DFT results

Within DFT (r2SCAN), a Ge dangling bond (backed by two Ge and one O) near the interface of GeO2 on Ge(001) (0.8 Å into the Ge from interface 1) (remark: one site in one model; the same calculation in HSE06 failed its lab check on Si and SiC) is found to have an effective correlation energy U for defect charge q = 0 of 0.30 eV.

interstitial O in amorphous In-Ga oxide (In:Ga = 1:5) (at a site where it rests at charge 0 as a peroxide ion, with O bonded to Ga at 1.93 Å, Ga at 2.01 Å, and O bonded to Ga at 1.94 Å, Ga at 2.18 Å) was studied in HSE06 (relaxed in HSE06) (remark: a learned potential made the glass; not checked against measurements, and a related check on crystals missed; one site in one model), where its U_eff equals -0.99 eV.

Within DD-PBE0, amorphous gallium zinc oxide (2:1 Ga:Zn) with one O replaced by N (at an O site originally bonded to Ga at 1.87 Å, Ga at 1.90 Å, Ga at 1.94 Å) (remark: a learned potential made the glass; not checked against measurements, and a related check on crystals missed; a single hole may be bound too weakly; one site in one model) is found to have a U_eff of 0.57 eV.

a Si dangling bond (three Si back bonds) near the interface of La-doped HfO$_{2}$/SiO$_{2}$/Si(001) (0.7 Å into the Si from interface 4, the lower (001) face of Si against SiO2) was studied in DFT (r2SCAN) (remark: one site in one model; the same calculation in HSE06 failed its lab check), where its effective correlation energy U for defect charge q = 0 equals 0.90 eV.

Within hybrid DFT (HSE06), a-In-Ga-O (In:Ga = 3:1) containing an O_i defect (at a site where it rests at charge 0 as a peroxide ion, with O bonded to Ga at 1.90 Å, In at 2.24 Å, In at 2.45 Å, and O bonded to In at 2.18 Å, In at 2.28 Å) (remark: a learned potential made the glass; not checked against measurements, and a related check on crystals missed; a single hole may be bound too weakly; one site in one model) is found to have a U_eff of -1.23 eV.

Within HSE06 (relaxed in HSE06), interstitial O$_{2}$ in an amorphous In–Ga–Zn oxide with atomic ratio In:Ga:Zn = 1:3:2 (at a site beside a void where it rests at charge 0 as a triplet O2 molecule, with O bonded to no metal, and O bonded to no metal) (remark: a learned potential made the glass; not checked against measurements, and a related check on crystals missed; one site in one model) is found to have a U_eff of -0.20 eV.

H interstitial near the interface of coherent Si$_{0.5}$Ge$_{0.5}$ on Si(001) (6.8 Å into the Si from interface 1, bonded to 2 Si at charge +1, bonded to 1 Si at charge -1) was studied in hybrid DFT (HSE06) (remark: one site in one model; this method missed its lab check), where its effective correlation energy U for defect charge q = 0 equals -0.29 eV.

a Si vacancy near the interface of SiO2 on Si(001) under 1.5% biaxial tension (2.1 Å into the Si from interface 1, at a site bonded to 4 Si) was studied in hybrid DFT (HSE06) (remark: one site in one model; the defect moves or rebonds away from this site; includes a wider rearrangement of the stack; a lower state of another sort isn't counted; this method missed its lab check), where its effective correlation energy U for defect charge q = 0 equals 0.99 eV and its effective correlation energy U for defect charge q = -1 equals 0.03 eV.

Within DFT (r2SCAN), H_i in the interfacial region of Si$_{4}$O$_{5}$N$_{2}$ on Si(001) (0.4 Å into the Si from interface 2, bonded to 1 Si at charge +1, bonded to 1 Si at charge -1) (remark: one site in one model; the same calculation in HSE06 missed its lab check) is found to have an effective correlation energy U for defect charge q = 0 of 0.30 eV.

a-Ga-Zn-O (Ga:Zn = 5:1) containing an O_i defect (at a site where it rests at charge 0 as a peroxide ion, with O bonded to Ga at 1.89 Å, and O bonded to Ga at 1.93 Å, Ga at 1.96 Å) was studied in HISS (remark: a learned potential made the glass; not checked against measurements, and a related check on crystals missed; a single hole may be bound too weakly; one site in one model), where its U_eff equals -1.20 eV.

Within DFT (r2SCAN), O vacancy near the amorphous Al$_{2}$O$_{3}$/amorphous InGa$_{3}$Zn$_{2}$O$_{8}$ interface (5.0 Å into the amorphous InGa3Zn2O8 from interface 2, at a site bonded to 2 Ga + 2 Zn) (remark: one site in one model; not converged with the cell's size; a lower structure may be missing; the same calculation in HSE06 missed its lab check) is found to have an effective correlation energy U for defect charge q = +1 of -0.71 eV.

Within hybrid DFT (HSE06), O vacancy near the amorphous Al$_{2}$O$_{3}$/amorphous SiO$_{2}$ interface (2.1 Å into the amorphous Al2O3 from interface 2, at a site bonded to 3 Al) (remark: one site in one model; includes a wider rearrangement of the stack; not converged with the cell's size; a lower structure may be missing; this method missed its lab check) is found to have an effective correlation energy U for defect charge q = +1 of -1.23 eV.

nitrogen substituting for oxygen in amorphous InGaZnO$_{4}$ with a low density of 5.24 g/cm³ (at an O site originally bonded to Ga at 1.80 Å, Ga at 1.87 Å, Zn at 1.95 Å) was studied in DFT (r2SCAN) (remark: a learned potential made the glass; not checked against measurements, and a related check on crystals missed; a single hole may be bound too weakly; one site in one model; the holes would rather be in the valence band), where its U_eff equals 1.11 eV.

Within hybrid DFT (HSE06), the nitrogen-on-oxygen substitutional defect in amorphous indium-gallium-zinc oxide (In:Ga:Zn molar ratio of 2:1:3) (at an O site originally bonded to Ga at 1.78 Å, Zn at 1.88 Å, Zn at 1.97 Å) (remark: a learned potential made the glass; not checked against measurements, and a related check on crystals missed; a single hole may be bound too weakly; one site in one model) is found to have a U_eff of 0.31 eV.

Within TASK, a missing nitrogen atom near the interface of Al$_{0.25}$Ga$_{0.75}$N coherently grown on GaN(0001) (6.1 Å into the Al0.25Ga0.75N from interface 1, the Ga face, (0001), of GaN against Al0.25Ga0.75N, at a site bonded to 1 Al + 3 Ga) (remark: one site in one model; the same calculation in HSE06 missed its lab check) is found to have an effective correlation energy U for defect charge q = +2 of -0.18 eV, an effective correlation energy U for defect charge q = +1 of 2.88 eV and an effective correlation energy U for defect charge q = 0 of 0.16 eV.

O_i point defect near the interface of a-HfO$_{2}$ on a-In$_{3}$GaZn$_{2}$O$_{8}$ (2.8 Å into the amorphous HfO2 from interface 1, bonded to 3 Hf + 1 O at charge +2, bonded to 3 Hf at charge -2) was studied in HISS (remark: one site in one model; the defect moves or rebonds away from this site; a charge may be bound only by the small cell; the same calculation in HSE06 missed its lab check), where its effective correlation energy U for defect charge q = +1 equals -0.35 eV.

near-interface oxygen vacancy in a-SiO$_{2}$/a-InGaZnO$_{4}$, structural model 2 (3.0 Å into the amorphous SiO2 from interface 2, at a site bonded to 2 Si) was studied in TASK (remark: one site in one model; a nearby site is lower; a lower state of another sort isn't counted; the same calculation in HSE06 missed its lab check), where its effective correlation energy U for defect charge q = +1 equals -1.40 eV.

Within TASK, a Ga vacancy near the interface of Al2O3 on GaN(0001) (1.6 Å into the GaN from interface 2, the N face, (000-1), of GaN against Al2O3, at a site bonded to 4 N) (remark: one site in one model; the defect moves or rebonds away from this site; the same calculation in HSE06 missed its lab check) is found to have an effective correlation energy U for defect charge q = +2 of 0.57 eV, an effective correlation energy U for defect charge q = +1 of -0.57 eV and an effective correlation energy U for defect charge q = 0 of 0.34 eV.

Within hybrid DFT (HSE06), interstitial O in a non-crystalline In-Ga-Zn mixed oxide (In:Ga:Zn = 1:3:6 by moles of metal) (at a site where it rests at charge 0 as a peroxide ion, with O bonded to Zn at 2.04 Å, In at 2.27 Å, Zn at 2.34 Å, and O bonded to Zn at 1.99 Å, Zn at 2.12 Å) (remark: a learned potential made the glass; not checked against measurements, and a related check on crystals missed; a single hole may be bound too weakly; one site in one model) is found to have a U_eff of -0.38 eV.

Within TASK, an O vacancy near the Al$_{2}$O$_{3}$/4H-SiC(0001) interface (2.2 Å into the amorphous Al2O3 from interface 2, the C face, (000-1), of 4H-SiC against Al2O3, at a site bonded to 3 Al) (remark: one site in one model; includes a wider rearrangement of the stack; not converged with the cell's size; a lower structure may be missing; the same calculation in HSE06 missed its lab check) is found to have an effective correlation energy U for defect charge q = +1 of -0.03 eV.

Within hybrid DFT (HSE06), interstitial H near the interface of nitrided SiO2 on 4H-SiC(11-20) (6.8 Å into the 4H-SiC from interface 2, bonded to 1 C at charge +1, bonded to 4 Si at charge -1) (remark: one site in one model; this method missed its lab check) is found to have an effective correlation energy U for defect charge q = 0 of -1.15 eV.

the nitrogen-on-oxygen substitutional defect in amorphous indium-gallium-zinc oxide (In:Ga:Zn molar ratio of 2:3:1) (at an O site originally bonded to Ga at 1.85 Å, Ga at 2.02 Å, In at 2.09 Å) was studied in HISS (remark: a learned potential made the glass; not checked against measurements, and a related check on crystals missed; a single hole may be bound too weakly; one site in one model; includes a lasting rearrangement of the glass), where its U_eff equals -0.24 eV.

O$_{2}$ as a molecular interstitial in an amorphous oxide with cation composition Ga:Zn = 1:1 (at a site beside a void where it rests at charge 0 as a triplet O2 molecule, with O bonded to no metal, and O bonded to no metal) was studied in DD-PBE0 (remark: a learned potential made the glass; not checked against measurements, and a related check on crystals missed; one site in one model; includes a lasting rearrangement of the glass), where its U_eff equals -0.79 eV.

V_N near the Si$_{3}$N$_{4}$/Al$_{0.25}$Ga$_{0.75}$N interface on the polar faces of Al$_{0.25}$Ga$_{0.75}$N (4.0 Å into the amorphous Si3N4 from interface 2, the N face, (000-1), of Al0.25Ga0.75N against Si3N4, at a site bonded to 3 Si) was studied in DFT (r2SCAN) (remark: one site in one model; the same calculation in HSE06 missed its lab check), where its effective correlation energy U for defect charge q = +1 equals 2.32 eV.

Within TASK, an O vacancy near the interface of SiO2 on GaN(1-100) (0.7 Å into the amorphous SiO2 from interface 2, at a site bonded to 1 Ga + 1 Si) (remark: one site in one model; not converged with the cell's size; the same calculation in HSE06 missed its lab check) is found to have an effective correlation energy U for defect charge q = +1 of -0.48 eV.

Within DFT (r2SCAN), a-In-Zn-O (In:Zn = 5:1) containing an O_i defect (at a site where it rests at charge 0 as a peroxide ion, with O bonded to In at 2.19 Å, In at 2.20 Å, In at 2.64 Å, and O bonded to In at 2.13 Å, In at 2.29 Å) (remark: a learned potential made the glass; not checked against measurements, and a related check on crystals missed; a single hole may be bound too weakly; one site in one model; includes a lasting rearrangement of the glass) is found to have a U_eff of -0.13 eV.

Within DFT (r2SCAN), H_i in the interfacial region of Al$_{2}$O$_{3}$ on Si(001) (0.2 Å into the Si from interface 2, the lower (001) face of Si against Al2O3, bonded to 1 O at charge +1, bonded to 1 Si at charge -1) (remark: one site in one model; the same calculation in HSE06 missed its lab check) is found to have an effective correlation energy U for defect charge q = 0 of -0.36 eV.

Within hybrid DFT (HSE06), a Si monovacancy near the interface between HfO$_{2}$ and Si(001) (8.5 Å into the Si from interface 1, the upper (001) face of Si against HfO2, at a site bonded to 4 Si) (remark: one site in one model; this method missed its lab check) is found to have an effective correlation energy U for defect charge q = +1 of 0.47 eV.

Within TASK, F_i point defect near the interface of a-HfO$_{2}$ on a-InGa$_{3}$Zn$_{2}$O$_{8}$ (0.1 Å into the amorphous HfO2 from interface 1, bonded to 1 Hf + 1 Zn at charge +1, bonded to 2 Hf + 1 Zn at charge -1) (remark: one site in one model; the same calculation in HSE06 missed its lab check) is found to have an effective correlation energy U for defect charge q = 0 of 0.61 eV.

Within hybrid DFT (HSE06), a near-interface dangling-bond defect on a Si atom bonded to three other Si atoms, in ZrO$_{2}$/SiO$_{2}$ on (001) silicon (0.6 Å into the Si from interface 1, the upper (001) face of Si against SiO2) (remark: one site in one model; this method failed its lab check) is found to have an effective correlation energy U for defect charge q = 0 of 0.82 eV.

a self-trapped hole center in the peroxide configuration (q = +2) in amorphous In-Ga-Zn oxide (4:2:3 cation ratio) (on atoms within a few Å of an O site at the top of the valence band, originally bonded to Zn at 1.93 Å, Zn at 2.02 Å, In at 2.06 Å) was studied in HSE06 (relaxed in HSE06) (remark: a learned potential made the glass; not checked against measurements, and a related check on crystals missed; one site in one model), where its U_eff equals -0.25 eV.

an interstitial O2 molecule in amorphous In-Zn oxide (In:Zn = 1:1) (at a site beside a void where it rests at charge 0 as a triplet O2 molecule, with O bonded to In at 2.39 Å, and O bonded to In at 2.64 Å) was studied in HSE06 (relaxed in HSE06) (remark: a learned potential made the glass; not checked against measurements, and a related check on crystals missed; one site in one model), where its U_eff equals 0.22 eV.